H dissociation step SiH3OC(CH3)(CHC(CH3)(O))(ad) → SiH2OC(CH3)(CHC(CH3)(O))(ad) + H(ad) on the Si-terminated RhSi(011) slab (MnP-type bulk cell with b < a < c); harmonic transition-state theory on optB88-vdW//rev-vdW-DF2 (remark: the same calculation in rev-vdW-DF2 missed its lab check on barriers; a lower, chelated state may have been missed; the saddle is mainly another motion than the bond's breaking); log10 k_f(200 °C) in s⁻¹ 12.1; log10 k_f(300 °C) in s⁻¹ 12.2; log10 k_f(400 °C) in s⁻¹ 12.3
H-covered Si(001)-2×1, reaction Si2H6(g) + H* → Si2H5* + H2(g) (exchange with a surface group; the molecule's Si atom gives one of its own H atoms to the leaving group, and takes the surface's) at a surface Si atom, 2.36 nm² cell; rev-vdW-DF2//r2SCAN+rVV10 (remark: not checked against measurements); activation energy with respect to the adsorbed reactant 2.08 eV; ΔE‡ measured from the infinitely separated reactants 1.73 eV; reverse barrier from the adsorbed products 2.14 eV; effective energy barrier including the desorption step (largest climb from any state to any later state) 2.08 eV
amorphous HfO2 surface with an OH density of 6.7 nm⁻², ethanol adsorbed, 1.19 nm² cell; rev-vdW-DF2//r2SCAN+rVV10 (remark: not checked against measurements; one patch of a glass that a learned potential made); molecular adsorption energy (negative if bound) -1.04 eV
gas-phase dissociative electron attachment e⁻ + ZnEt(NMe2) → ZnEt⁻ + NMe2; CCSD(T)//ωB97X-D3(BJ) (remark: not checked against measurements); thermochemical threshold at 0 K 2.31 eV
a 2-atom Ir cluster on bare Ge(100), with buckled dimers (p(2×2)), lowest form found, including any reaction with the surface; r2SCAN+rVV10 (remark: this method missed its lab check; may include a change of the surface itself; an atom lies within the surface; it reacts with the surface, and a lower structure may well be missing); binding energy per atom relative to isolated adatoms (positive = bound) 1.17 eV; E_form per atom (vs. bulk metal) 0.72 eV; average binding energy per atom of the supported cluster, free-atom reference (positive = bound) 6.85 eV
initially bare TiN(100), then modified (added F: 1.4 per nm²), recoil ejection of F from the surface, kick along the outward normal to the F atom, which has 1 F-Ti bond to the surface and is outermost, 0.71 nm² cell at 0 K; DFT-r2SCAN; F–Ti internuclear separation for the bond holding it to the surface before the recoil is applied 1.83 angstrom; QTAIM charge of the kicked F atom prior to the kick -0.69 e; avg. Bader charge (bonded Ti neighbors, pre-kick) 1.99 e
M-phase (P21/c) ZrO2 (001) film with 8 layers of metal ions and vacuum on both sides, bare; one-shot HSE06 on r2SCAN+rVV10 orbitals and geometries (remark: this method missed its lab check; the k-mesh can miss a band edge); ionization energy (IE) from the bulk VBM to the mean vacuum level of the two faces 8.33 eV
non-crystalline In–Ga–Zn oxide with [In]:[Ga]:[Zn] = 3:1:2, In atom (bonded to 5 O; 2.97 Å from the defect) at interstitial H (charge -1; as H on metal; nearest metals In at 1.7 Å, Ga at 2.9 Å, In at 3.0 Å, In at 3.4 Å and In at 3.4 Å); DFT-r2SCAN (remark: such values missed their lab check, which had only other elements; a learned potential made the glass; usually not the lowest form at this charge); indium-115 quadrupolar coupling C_Q -211 MHz; electric-field-gradient (EFG) asymmetry η 0.48
GaN, F interstitial adjacent to a Ga-site vacancy, charge +1, spin 3/2, about C3v symmetry, nucleus: N with 4 Ga at 1.94 to 1.96 Å, 2.95 Å from the atom with the most spin, mean of 6 alike; PBEsol on HSE06 geometries (remark: a state with opposed spins is lower; the ground state is unsure); ¹⁴N Fermi contact hyperfine constant 1.28 MHz; dipolar hyperfine coupling T of ¹⁴N (A∥ = A_iso + 2T) 0.89 MHz; C_Q(¹⁴N) 0.14 MHz; atomic spin population (Voronoi partitioning) 0.051 electrons
Ga2O3 (amorphous), Ga atom (bonded to 4 O; 3.94 Å from the defect) at an O vacancy (charge +2; the missing O was bonded to 3 Ga; nearest metals Ga at 2.2 Å, Ga at 2.3 Å, Ga at 2.7 Å, Ga at 3.3 Å and Ga at 3.8 Å); HSE06 on r2SCAN geometries (remark: such values missed their lab check; a learned potential made the glass); ⁷¹Ga quadrupolar coupling constant C_Q -19.8 MHz
IrOBr → IrBr + O (gas phase); r2SCAN-D4//ωB97X-D3(BJ) (remark: not checked against measurements); bond strength (BDE, 0 K) 5.47 eV
amorphous SiO2 surface with an OH density of 4.1 nm⁻², tetrakis(dimethylamido)hafnium adsorbed on a full inhibitor layer of butyl(dimethylamino)dimethylsilane (bound by SiMe2(nBu)(NMe2) + H* → SiC6H15* + C2H7N; 2.1 per nm²), less one molecule per cell,, 1.45 nm² cell, gas at 10 Pa; transition-state theory on HSE06-D3(BJ)//r2SCAN+rVV10 (remark: not checked against measurements; one patch of a glass that a learned potential made; the slab has a lower form; with estimated vibrations); log10 of the equilibrium fractional coverage by the intact molecule at 250 °C, ignoring reactions -4.5
oxygen vacancy containing a single hydrogen atom, low-density amorphous InGaZnO4, 5.24 g/cc; DFT-r2SCAN (remark: a learned potential made the glass; not checked against measurements); standard deviation over vacancy sites of the energy change per H on trapping H from H2 gas, charge 0 for the empty and +1 for the filled vacancy, Fermi level at the conduction band minimum (CBM) 0.32 eV; standard deviation over vacancy sites of the energy change per H on trapping H from H2 gas, charge +2 for the empty and +1 for the filled vacancy, Fermi level at the conduction band minimum (CBM) 0.47 eV
gaseous PtBr2(CO)2⁺, doublet, cation of: dibromodicarbonylplatinum; ωB97X-D3(BJ); Pt(center)–Br(ligand) distance 2.415 angstrom; Pt(center)–C(ligand) distance 1.931 angstrom; θ_Br-Pt-Br 70 deg; smallest angle between Pt–Br and Pt–C bonds at the same Pt atom 98 deg; max. bond angle Br-Pt-C 168 deg; θ_C-Pt-C 94 deg
amorphous Al2SiO5, reaction Si-O + H2O → Si-OH + H-O of one molecule with one Si-O bond, at one 1.66 Å bond picked as typical, with the attacked Si bonded to 4 O, and the leaving O to 1 Si and 2 Al at angles of 106° and 116° to the bond; r2SCAN+rVV10 (remark: a learned potential made the glass; other bonds change too; the attacked bond doesn't fully break); ZPE correction to ΔE_rxn (relative to the separated gas molecule and glass) 0.14 eV
adsorbate-free Co(0001) surface, ordered monolayer of the carboxylic acid C12H24O2 (R-COOH → RCOO* + ½ H2, R = undecyl), 4.76 molecules per nm², 1 per cell; BEEF-vdW on rev-vdW-DF2 geometries (remark: this kind of calculation missed its lab check; such changes were mostly too negative); work function change upon coating -1.30 eV
neutral Nb atom interacting with a neutral Xe atom in vacuum, lowest electronic state found, relative to the separate atoms; scalar-relativistic LDA (remark: not checked against measurements); interaction energy ΔE_int at 1.4 Å 59.23 eV; interaction energy ΔE_int at 1.5 Å 40.25 eV; interaction energy ΔE_int at 1.6 Å 27.28 eV; interaction energy ΔE_int at 1.8 Å 12.36 eV; interaction energy ΔE_int at 2 Å 5.076 eV; interaction energy ΔE_int at 2.2 Å 1.690 eV
amorphous Si3N4 with 4.3 NH2 and 4.3 NH per nm², Mo(CO)6 adsorbed on a full inhibitor layer of hexafluoroacetylacetone (enol) (bound by Hhfac + NH2* → C5HO2F6* + NH3; 1.7 per nm²), less one molecule per cell,, 1.16 nm² cell, gas at 10 Pa; transition-state theory on HSE06-D3(BJ)//r2SCAN+rVV10 (remark: not checked against measurements; one patch of a glass that a learned potential made; the slab has a lower form; with estimated vibrations); log10 of the equilibrium fractional coverage by the intact molecule at 250 °C, ignoring reactions -6.3
TaSi2 [P6222, hexagonal], Ta interstitial; RPBE (remark: the same calculation in r2SCAN missed its lab check on diffusion in compounds; a lower path may exist); migration barrier in the basal plane 0.69 eV; Q⊥c (formation plus migration), stoichiometric crystal at 300 °C 7.30 eV; migration barrier along c 0.75 eV; activation energy for diffusion along c (formation + migration), stoichiometric crystal at 300 °C 7.36 eV
SiI2N(C(CH3)(NCH(CH3)2))(CH(CH3)2)* → SiIN(C(CH3)(NCH(CH3)2))(CH(CH3)2)* + I* on the Ni-terminated δ-Ni2Si(100) surface (axes b < a < c); harmonic transition-state theory on RPBE//rev-vdW-DF2; log10 k_f(200 °C) in s⁻¹ 9.7; log10 k_f(300 °C) in s⁻¹ 10.1; log10 k_f(400 °C) in s⁻¹ 10.5; common logarithm of the rate constant of the back reaction in s⁻¹ per site, at 300 °C and unit coverages -1.5
TaTe4 [P4/mcc, tetragonal], r2SCAN structure; DFT-PBEsol (remark: without dispersion, so weakly bound layers or chains may lie too far apart); average Fermi velocity 4.60 ×10⁵ m/s
gas-phase reaction [InMe2(vinyl)]2 → 2 InMe2(vinyl); CCSD(T)//PBE0-D3(BJ) (remark: not checked against measurements); ΔH_diss(298 K) 86.0 kJ/mol
aqueous [Cu(NH2OH)(OH)(H2O)3]⁺, square pyramidal, doublet, ligand bound by 1 amine N, protonated at O on N; ligand, in any protonation state: hydroxylamine; ωB97M-V/SMD//B3LYP-D4 with no outer waters; highest occupied orbital eigenvalue ε_H -9.994 eV; E_LUMO (possibly a diffuse state) -0.449 eV; continuum solvation energy -356.1 kJ/mol; dipole moment about the center of mass 12.48 D
amorphous phase of Y2Si2O7, reaction Si-O + H2O → Si-OH + H-O of one molecule with one Si-O bond, at one 1.62 Å bond picked for a low transition state, with the attacked Si bonded to 4 O, and the leaving O to 1 Si and 2 Y at angles of 94° and 126° to the bond; r2SCAN on r2SCAN+rVV10 geometries (remark: barely checked against measurements; a learned potential made the glass; other bonds change too; probably about 0.2 eV too low, to judge by coupled cluster on molecules; the search is unsure in glasses with a metal; the attacked bond doesn't fully break); relative TS energy ΔE_TS (w.r.t. the gas-phase reactant and guest-free glass) 0.47 eV